- VB3 (No. 166), -0.8% uniaxial strain along [1-100]: r²SCAN density of states within about 0.2 eV of the Fermi level 0.149 states/eV per atom, energy relative to the unstrained cell 0.880 meV/atom, uniaxial stress, positive in tension -4.524 GPa
- La2NiCd4Ge2 (I4/mmm): r²SCAN density of states within about 0.2 eV of the Fermi level 0.445 states/eV per atom
- CoAgInSb (No. 31): r²SCAN density of states within about 0.2 eV of the Fermi level 0.419 states/eV per atom
- SrAg4Sb4 (No. 87): HSEsol density of states within about 0.2 eV of the Fermi level 0.213 states/eV per atom
- NbAg3 (No. 129), on the lattice of HfAg3: MS-B86bl density of states within about 0.2 eV of the Fermi level 0.519 states/eV per atom
- Co3Pt2Pd2Ni (No. 115): PBEsol+SOC density of states within about 0.2 eV of the Fermi level 1.345 states/eV per atom, largest spin moment on one atom 1.915 μB, largest orbital moment on one atom, in size 0.112 μB
- OsSnPb (No. 46): v2-sregTM density of states within about 0.2 eV of the Fermi level 0.868 states/eV per atom
- TaTiPt2 (No. 123), on the lattice of TaTiRu2: r²SCAN density of states within about 0.2 eV of the Fermi level 1.190 states/eV per atom, mean Fermi velocity 4.318 10⁵ m/s
- Ta7In (No. 65), at 3 GPa: SCAN density of states within about 0.2 eV of the Fermi level 0.758 states/eV per atom
- Pt2B (No. 58), at 4 GPa: optPBE-vdW density of states within about 0.2 eV of the Fermi level 0.242 states/eV per atom
- Ni7Sn (Fm-3m), at 3 GPa: r²SCAN density of states within about 0.2 eV of the Fermi level 0.987 states/eV per atom, spin polarisation near the Fermi level -65.71 %, largest spin moment on one atom 0.840 μB
- Sn4P5 (No. 12): r²SCAN density of states within about 0.2 eV of the Fermi level 0.378 states/eV per atom
- ZrZn2Sb (No. 119): HSE density of states within about 0.2 eV of the Fermi level 0.289 states/eV per atom, mean Fermi velocity 6.282 10⁵ m/s
- Sr2CoPO6 (No. 225): r²SCAN (remark: doubtful: the run may have ended in a false, metastable or unconverged electronic or spin state) density of states within about 0.2 eV of the Fermi level 0.388 states/eV per atom, elastic constant C11 -852.1 GPa, elastic constant C12 679.7 GPa
- La2SiO2 (No. 139): AM05 density of states within about 0.2 eV of the Fermi level 0.838 states/eV per atom
- CaAl2Sb (No. 123): optPBE-vdW density of states within about 0.2 eV of the Fermi level 0.485 states/eV per atom
- Zr2NiRu (No. 26): HSE density of states within about 0.2 eV of the Fermi level 0.307 states/eV per atom
- Ti4AgAl5 (No. 123), +2.4% uniaxial strain along [001]: LDA+SOC density of states within about 0.2 eV of the Fermi level 0.766 states/eV per atom
- Ca2Ir4CdSi3 (P-4m2): N12-SX density of states within about 0.2 eV of the Fermi level 0.233 states/eV per atom
- Cr2Ir3Pt3 (Fmmm): r²SCAN density of states within about 0.2 eV of the Fermi level 0.911 states/eV per atom, spin polarisation near the Fermi level 53.18 %, largest spin moment on one atom 2.819 μB
- delta′-niobium mononitride, +1.5% uniaxial strain along [11-20]: r²SCAN density of states within about 0.2 eV of the Fermi level 0.183 states/eV per atom, mean Fermi velocity 4.597 10⁵ m/s, energy relative to the unstrained cell 3.648 meV/atom, uniaxial stress, positive in tension 7.384 GPa
- Sc4AsSe3 (No. 65), +3% uniaxial strain along [010]: DFT-LDA density of states within about 0.2 eV of the Fermi level 0.519 states/eV per atom
- L12 Ni3Fe: WC density of states within about 0.2 eV of the Fermi level 0.756 states/eV per atom, mean Fermi velocity 2.933 10⁵ m/s, spin polarisation near the Fermi level -58.08 %, largest spin moment on one atom 2.874 μB [measured: ordered moment = 3 μB (for Fe, ordered alloy, approximate value, neutron scattering)]
- Ba2IrNiZn6 (R-3m), -1% uniaxial strain along [1-100]: GGA-PBEsol density of states within about 0.2 eV of the Fermi level 0.448 states/eV per atom, energy relative to the unstrained cell 0.264 meV/atom, uniaxial stress, positive in tension -0.403 GPa
- NbV5 (No. 164), +2% uniaxial strain along [0001]: LDA+SOC density of states within about 0.2 eV of the Fermi level 1.738 states/eV per atom
- ordered Sn0.625Si0.375 (No. 115): DFT-LDA density of states within about 0.2 eV of the Fermi level 0.135 states/eV per atom
- YWO4 (No. 65), -1.5% biaxial strain in the (010) plane: DFT-LDA density of states within about 0.2 eV of the Fermi level 0.494 states/eV per atom, mean in-plane stress, positive in tension -8.672 GPa
- AgIn2Br7 (No. 166): r²SCAN density of states within about 0.2 eV of the Fermi level 0.363 states/eV per atom
- ReCl6 (rhenium hexachloride) (No. 162), +1% biaxial strain in the (0001) plane: r²SCAN+rVV10 density of states within about 0.2 eV of the Fermi level 0.498 states/eV per atom, spin polarisation near the Fermi level 99.81 %, largest spin moment on one atom 0.932 μB, energy relative to the unstrained cell 0.310 meV/atom, mean in-plane stress, positive in tension 0.432 GPa
- Ti2Zn3Al3 (No. 47): GGA-PBEsol density of states within about 0.2 eV of the Fermi level 0.367 states/eV per atom
- BaSrAgCuO4 (No. 47), +1.2% shear strain between [100] and [001]: DFT-LDA density of states within about 0.2 eV of the Fermi level 0.214 states/eV per atom
- Pd2BiTe (P-6m2), -1.2% uniaxial strain along [1-100]: BLYP density of states within about 0.2 eV of the Fermi level 0.499 states/eV per atom, mean Fermi velocity 5.963 10⁵ m/s